First-principles data

Task: estimate the r²SCAN+D3(BJ)-ATM result for SrP2O6 [C2/m].
Answer: harmonic mean of the directional hole effective masses 2.534 m_0

Task: estimate the DFT-HSE06 result for RhLaMgSi2 [No. 119].
Answer: average volume per atom 18.7 Å³ per atom

Task: estimate the DFT-PBEsol result for Al2TiNi [No. 156].
Answer: Debye temperature derived from elastic moduli 361.5 K

Q: What does CHGNet 0.3.0 (machine-learned potential) give for Sn2HfO4 [P42/mbc] (on the lattice of Sn2TiO4) (remark: without LO-TO splitting)?
A: The highest optical phonon frequency at Γ is 598 cm⁻¹.